1. CsAuSeS [P2/m, monoclinic], superlattice with a 4 + 4 repeat: HSE06 hybrid DFT average distance between S and its 2 nearest neighbours 2.378 Å, average distance between Se and its 2 nearest neighbours 2.469 Å
2. Ge2Po2TeS [P-1], 2 + 2 superlattice: rev-vdW-DF2 average distance between S and its 2 nearest neighbours 2.341 Å